Computed values

Crystal & Symmetry & Case & Method & Result \\
\hline
Bi$_{3}$SbTe$_{6}$ & - & free-standing 2D crystal, biaxially strained in plane by +2% & GGA-PBEsol & E$_{strained}$ − E$_{unstrained}$ 5.519 meV per atom; mean in-plane stress (σ$_{xx}$ + σ$_{yy}$)/2 (negative in compression) 1.332 N/m \\
Ga$_{3}$AlO$_{6}$ & Cm & -0.75% equibiaxial strain in (010) & GGA-PBEsol & E$_{strained}$ − E$_{unstrained}$ 1.477 meV per atom; mean in-plane stress (negative in compression) -2.738 GPa \\